Calculated properties

Task: estimate the PBEsol with a finer k-mesh on r2SCAN+rVV10 geometries result for a short-circuited Mo(110)/wurtzite Al0.67Sc0.33N(0001)/Mo(110) capacitor (8 cation planes thick, ordered alloy with zigzag chains of the rarer cation, bcc Mo strained to fit the film, abrupt single-domain model, with 2/3 N added for each outermost cation at its top interface, polarized toward the top interface) (remark: the same calculation in HSE06 missed its lab check).
Answer: electron barrier (interface that the polarization points away from) 0.83 eV, electron barrier (interface that the polarization points toward) 1.35 eV, hole barrier (interface that the polarization points away from) 2.04 eV and hole barrier (interface that the polarization points toward) 1.52 eV

Q: What does hybrid DFT (HSE06) give for an O vacancy close to the interface between Al2O3 and 4H-SiC(0001) (4.8 Å into the amorphous Al2O3 from interface 1, the Si face, (0001), of 4H-SiC against Al2O3, at a site bonded to 4 Al) (remark: one site in one model)?
A: The net spin moment (charge state +1) is 1 μB, the shortest distance across the vacancy, Al-Al (charge state +1) is 2.74 Å and the largest Hirshfeld spin of one atom, on Al (charge state +1) is 0.25 μB.

Q: What does HSE06 on r2SCAN geometries give for an O atom (bonded to 2 In, 1 Ga and 1 Zn at 2.05 to 2.12 Å) in amorphous In-Ga-Zn oxide (In:Ga:Zn = 3:1:1) (defect-free, quenched sample 3) (remark: such values missed their lab check; a learned potential made the glass)?
A: The quadrupole coupling C_Q of ¹⁷O is 2.06 MHz.

Task: estimate the HSE06 on r2SCAN+rVV10 geometries result for brookite TiO2 with 1 Al for Ti and 1 V for Ti in 16 formula units (lowest arrangement found, stress-free) (remark: the same calculation in r2SCAN+rVV10 missed its lab check; these methods wrongly put other TiO2 phases below rutile; the brookite cell's phonons weren't tested).
Answer: energy relative to the rutile phase -35.0 meV per formula unit

Q: What does DFT (r2SCAN) give for Si on Mo's site in a stack of amorphous SiO2 between Mo(110) electrodes with 1.8 more O per nm² (in the electrode's outer plane at interface 1, at a site bonded to 6 Mo + 2 O, 8.9×10¹³ per cm²) (remark: one site in one model; includes another atom's leaving its site; includes a wider rearrangement of the stack; only its sign was checked against measurements)?
A: The shift of the electron barrier (positive if the effective work function rises) is -0.02 eV.

Task: estimate the r2SCAN ΔSCF result for S on O's site next to a vacancy of O in β-Ga2O3 (C2/m) (charge 0, on the O site with 3 Ga at 1.84 to 1.94 Å, atom: Ga with 2 O at 1.90 to 1.91 Å, 1 S at 2.23 Å and 1 Ga at 2.53 Å, 1.4 Å from the defect) (remark: such values missed their lab check, which had only other elements).
Answer: core-level Ga 2p binding-energy shift (relative to the same site in the perfect crystal) -0.29 eV, core-level Ga 2p binding-energy shift (relative to the mean over Ga's sites in the perfect crystal) -0.25 eV, initial-state part of the Ga 2p shift (relative to the same site in the perfect crystal) 0.41 eV and final-state (screening) part of the Ga 2p shift (relative to the same site in the perfect crystal) -0.70 eV

Q: What does r2SCAN + spin-orbit coupling + Boltzmann transport with a constant mean free path give for Li7Sn2 (Cmmm) (r2SCAN structure, axes c < a < b) (remark: the same calculation in r2SCAN missed its lab check; so anisotropic that a polycrystal's value can lie far from the mean)?
A: The apparent carrier density from the size of the mean Hall coefficient at 295 K is 0.633 ×10²² cm⁻³ and the Hall mobility at 295 K per nm of mean free path is 2.02 cm²/(V s).

Task: estimate the B2GP-PLYP-D3(BJ)//ωB97X-D3(BJ) result for gaseous W(CO)5 (name: pentacarbonyltungsten) (remark: not checked against measurements).
Answer: vertical ionization energy 8.45 eV, adiabatic ionization energy 8.39 eV, vertical electron affinity 1.90 eV, adiabatic electron affinity 2.16 eV and anion vertical detachment energy 2.27 eV

Task: estimate the r2SCAN with HSE06 band edges result for interstitial Ag in bixbyite In2O3 (Ia-3) (in the growth that favours it most, with chemical potentials relative to the elements of 0 eV for Ag) (remark: a lower state may be missing; not checked against measurements).
Answer: formation energy with Fermi level at valence band top (charge +2) 0.01 eV, formation energy with Fermi level at valence band top (charge +1) 0.89 eV and formation energy with Fermi level in mid gap 2.20 eV

Q: What does PBE0-D3(BJ)//ωB97X-D3(BJ) give for the gas-phase protolysis Ni(tmeda)Cl2 + CH3OH → Ni(tmeda)(CH3O)Cl + HCl (tmeda: tetramethylethylenediamine) (remark: the same calculation in ωB97M-V missed its lab check on transition metals' reaction enthalpies)?
A: The reaction enthalpy at 298 K is 105.3 kJ/mol.

Task: estimate the PBEsol on HSE06 geometries result for Si at the Hf position (SiHf) in monoclinic HfO2 (P2_1/c) (charge +1, spin 1/2, about C1 symmetry, nucleus: O with 3 Hf at 2.07 to 2.15 Å, 4.2 Å from the atom with the most spin).
Answer: isotropic ¹⁷O hyperfine coupling a -4.60 MHz, axial ¹⁷O hyperfine coupling b (A∥ = a + 2b) -3.08 MHz, quadrupole coupling eQVzz/h of ¹⁷O -1.21 MHz and net spin on the atom (in its Voronoi cell) 0.018 electrons

Q: What does RPBE + transition-state theory with r2SCAN vibrations give for Si(ads) on the CsCl-type OsSi(110) surface (Os/Si termination) (ideal cut) (remark: the same calculation in r2SCAN missed its lab check on pure metals' adatoms; this ideal face wouldn't be stable in equilibrium)?
A: The log10 of the defect's own diffusion coefficient in cm²/s at 300 °C (along [001]) is -8.4.

Task: estimate the r2SCAN+rVV10 result for polar Pca2₁ ZrO2 containing Y on 12.5% of cation sites together with compensating O-site vacancies on 3.12% of O sites ((001) film at +2% biaxial strain, one quasi-random Zr28Y4O62 cell) (remark: a more distorted form of the stress-free polar phase is lower).
Answer: density 5.676 g/cm³ and effective polar phonon frequency 275 cm-1

Task: estimate the rev-vdW-DF2 on r2SCAN+rVV10 geometries result for isolated W atom on free-standing monolayer 1H-MoS2 with one Nb-for-Mo substitution (remark: the same calculation in r2SCAN+rVV10 missed its lab check; the path crosses beside the opening).
Answer: energy relative to the free atom (at the transition state for passing through) -2.06 eV and energy relative to an adatom on the pristine sheet (at the transition state for passing through) 0.07 eV

Q: What does RPBE//r2SCAN+rVV10 give for the etch step (*O)3SiF + FNO(g) → (*O)2SiF2 + *ONO (FNO breaking the Si-O back bond) on amorphous SiO2 with a surface OH density of 4.1 nm⁻² (at the Si that starts bonded to F at 1.58, O at 1.60, O at 1.61 and O at 1.63 Å, whose 1.60 Å bond breaks, 1.45 nm² cell) (remark: r2SCAN+rVV10 missed its lab check on barriers; a lower path may exist; one patch of a glass that a learned potential made; one site of one small amorphous model; the reference surface relaxed to a lower form; the surface is metastable, as it has a lower form)?
A: The activation barrier (from the adsorbed state) is 0.60 eV, the transition-state energy (relative to the separated reactants) is 0.64 eV, the reverse barrier is 0.04 eV and the overall barrier (largest rise from any state to a later one) is 0.64 eV.

Task: estimate the r2SCAN-D4/SMD//B3LYP-D4 result for H2SO4-assisted hydrolysis of the Si–O bond in the SiO2 cluster model SiF3-OSiH3 in aqueous solution (3 further explicit waters, etchant at 1 mol/L, its parts already together, associative path) (remark: this method missed its lab check; the change with temperature is unreliable).
Answer: log10 of the Eyring rate per bond in s⁻¹ (80 °C, 1 mol/L of preassociated etchant) 4.5 and log10 of the Eyring rate per bond in s⁻¹ (160 °C, 1 mol/L of preassociated etchant) 4.3

Task: estimate the transition-state theory on r2SCAN+rVV10 result for the reaction MoOCl4 → MoOCl3* + Cl* at a full inhibitor layer of 3-hexyne (bound by hexyne → C6H9* + ½ H2; 3.4 per nm²), less one molecule per cell, on pristine W(110) (1.48 nm² cell, gas at 10 Pa) (remark: not checked against measurements; from a constrained structure, not a true saddle; with estimated vibrations).
Answer: log10 of the reverse rate constant in s⁻¹ (400 °C) 12.0 and log10 of the reaction probability per collision (400 °C) 0.0

Q: What does binary-encounter-Bethe (BEB) theory on Hartree-Fock orbitals with an ωB97M-V threshold give for gaseous TaHF4 (name: tetrafluorohydridotantalum) (remark: not checked against measurements; Hartree-Fock's electronic state may differ from DFT's)?
A: The total electron-impact ionization cross section at 200 eV is 6.77 Å², the total electron-impact ionization cross section at 500 eV is 4.53 Å² and the total electron-impact ionization cross section at 1000 eV is 2.90 Å².

Task: estimate the B2GP-PLYP-D3(BJ)//ωB97X-D3(BJ) result for the gas-phase dissociative ionization e⁻ + n-C3F7OCF=CF2 → CF3CF2CFOCFCF2⁺ + F + 2 e⁻ (parent molecule: perfluoro(propyl vinyl ether)) (remark: this method's mean absolute error is over its lab check's limit).
Answer: thermochemical threshold energy at 0 K 13.13 eV

Task: estimate the harmonic transition-state theory on rev-vdW-DF2 result for the reaction SiH3* → SiH2* + H* on Si-terminated IrSi(011) (axes b < a < c) (remark: this method missed its lab check on barriers; the saddle is mainly another motion than the bond's breaking; further bonds break past the saddle).
Answer: log10 of the forward rate constant in s⁻¹ (200 °C) 8.4, log10 of the forward rate constant in s⁻¹ (300 °C) 9.2, log10 of the forward rate constant in s⁻¹ (400 °C) 9.7 and log10 of the backward rate constant in s⁻¹ (300 °C, per site at unit coverages) 6.6

Q: What does DFT (r2SCAN) give for a native Zr interstitial (Zr_{i}) in Zr2Si (I4/mcm)?
A: The relaxation volume (192-site supercell) is 26.2 Å³ and the distance from the defect atom to the nearest Zr atom is 2.48 Å.

Q: What does LAK ΔSCF on r2SCAN geometries give for an O atom (neighbours Ga at 1.91 Å (which has 5 O), In at 2.12 Å (6 O), In at 2.13 Å (5 O); 2.78 Å from the defect) at an O vacancy (charge 0; the missing O was bonded to 1 In and 2 Ga; nearest metals In at 1.5 Å, Ga at 1.8 Å, Ga at 2.5 Å, Ga at 3.4 Å and Ga at 3.7 Å) in a-In-Ga-O (cation ratio In:Ga = 1:5) (remark: not checked against measurements; a learned potential made the glass)?
A: The core-level O 1s binding-energy shift (relative to its element's mean in the defect-free film) is -0.59 eV.

Q: What does HSE06 on r2SCAN+rVV10 geometries give for w-InN with a 180° domain wall on (10-10) (the zigzag inversion boundary IDB*, at -2% biaxial strain across the polar axis) (remark: not checked against measurements; small changes of the gap are unreliable)?
A: The calculated band gap (of a single domain, on the supercell's k-mesh) is 0.71 eV, the calculated band gap (with the walls, on the supercell's k-mesh) is 0.77 eV, the valence band edge relative to a single domain's is 0.00 eV and the conduction band edge relative to a single domain's is 0.05 eV.

Q: What does ωB97M-V//ωB97X-D3(BJ) give for gaseous MgI⁻ (anion of: magnesium monoiodide)?
A: The ground-state spin multiplicity is 1.

Q: What does PBEsol on HSE06 geometries give for interstitial F next to interstitial F in 4H-SiC (P63mc) (4H polytype, charge -1, spin 1/2, about Cs symmetry, nucleus: F with 1 Si at 1.70 Å, part of the defect, 2.21 Å from the atom with the most spin, mean of 2 alike) (remark: this charge is never the stable one)?
A: The net spin on the atom (in its Voronoi cell) is 0.047 electrons.

Task: estimate the r2SCAN+rVV10 result for a cluster of 4 Cu atoms on TiN(111) where the next N layer is replaced in full by NH (lowest heaped or upright form) (remark: an idealized termination).
Answer: shortest Cu-Cu distance within the cluster 2.32 Å, shortest distance to a surface N atom 2.00 Å, net Bader charge on the cluster 1.12 e, net Hirshfeld spin moment on the cluster 0.0 μB and adhesion energy against the free cluster frozen in this shape (positive if bound) 3.67 eV

Task: estimate the B2GP-PLYP-D3(BJ)//ωB97X-D3(BJ) result for the gas-phase dissociative electron attachment e⁻ + Y(MeCp)2 → Y(MeCp)⁻ + MeCp (remark: not checked against measurements; spin-contaminated).
Answer: thermochemical threshold energy at 0 K 3.91 eV

Q: What does DD-r2SCAN give for the B interstitial (B_{i}) in diamond (C) (in its lowest form at each charge) (remark: a doubtful state)?
A: The lowest principal value of the elastic dipole (positive if it expands the crystal) (charge 0) is 14.8 eV, the middle principal value of the elastic dipole (positive if it expands the crystal) (charge 0) is 21.2 eV and the highest principal value of the elastic dipole (positive if it expands the crystal) (charge 0) is 64.9 eV.

Task: estimate the r2SCAN on rescaled PBEsol geometries result for a free-standing 1.8 nm thick (110) film of CoAl (Pm-3m) (9 atomic layers) (remark: this method missed its lab check on elements' work functions).
Answer: work function 4.94 eV

Task: estimate the PBE0-D3(BJ)//ωB97X-D3(BJ) result for the appearance of Cl⁺ from gaseous WF2Cl2 under electron impact (co-products: WF2Cl + 2 e⁻) (remark: not checked against measurements).
Answer: thermochemical threshold energy at 0 K 16.70 eV

Q: What does DFT (r2SCAN) give for an O atom (bonded to 4 Zn; 3.10 Å from the defect) at interstitial H (charge -1; as H on metal; nearest metals Zn at 1.7 Å, Zn at 1.8 Å, Zn at 2.5 Å, Zn at 2.6 Å and Zn at 3.0 Å) in amorphous In-Zn oxide (In:Zn = 1:3) (remark: not checked against measurements; a learned potential made the glass; usually not the lowest form at this charge; includes a lasting rearrangement of the glass; without the cell's charged background, about 0.2 eV higher per unit of positive charge; with the core hole its sign may differ)?
A: The initial-state O 1s binding-energy shift (relative to its element's mean in the defect-free film) is -0.09 eV and the initial-state O 1s binding-energy shift (relative to the same atom without the defect) is 0.20 eV.

Q: What does DFT (r2SCAN) give for a Ga atom (bonded to 4 O at 1.81 to 1.88 Å) in a-InGaZnO4 (defect-free, quenched sample 4) (remark: such values missed their lab check; a learned potential made the glass; the sign means little, as η is near 1)?
A: The quadrupole coupling C_Q of ⁷¹Ga is 15.7 MHz and the field-gradient asymmetry η is 0.94.